K2Ag (space group P63/mmc); r2SCAN+rVV10; net magnetic moment: 0.0 μB per atom
Li2MgGeSe4 (space group I-4); r²SCAN; formation energy: -1.1 eV per atom
Ag5Cl (space group P-3m1); r²SCAN; bulk modulus: 81 GPa
reedmergnerite (NaSi3BO8), (001) surface plane; HSE06, as a correction to r2SCAN+rVV10; ionisation energy by HSE06: 9.28 eV; electron affinity by HSE06: 2.02 eV
Zr8In (space group I4/mmm), face: (0 0 1); r²SCAN; mean surface energy of the equilibrium shape: 1.62 J/m²; share of the equilibrium shape on its main form of face: 39 %; flatness of the equilibrium shape: 1; elongation of the equilibrium shape: 1.02; sphericity of the equilibrium shape: 0.95; formation energy of a 5 nm particle: 0.199 eV per atom
GdIn23As8Se24 (space group Cm); HSE06; calculated band gap: 1.0 eV
GdAg4Cu4In3Ga4TeSe15 (space group P1); r2SCAN+rVV10; density: 5.87 g/cm³; energy above competing phases: 51 meV/atom; cohesive energy: 3.59 eV/atom
NaPd5(10-10) slab (space group P6/mmm); r²SCAN; surface energy: 1.2 J/m²
anti-CdI2-type Ti2O; LDA; shear modulus: 110 GPa; Young's modulus: 282 GPa
PtAg2 (space group Cmcm), (130) surface; r2SCAN+rVV10; work function: 4.9 eV
LiMgCuAl(116) slab (space group I-4m2); r²SCAN; surface energy: 1.0 J/m²
Ru2O5 (space group C2/c); r²SCAN; volume: 11 Å³ per atom